Computed values

compound	functional	E − E_initial [eV]
Si: silicon with 1 As and 1 B added, and 3 Si removed, structure f40787	PBEsol	0.25